Computed values

silver antimony selenide [R3̄m] by HSE06 => calculated minimum direct band gap 0.93 eV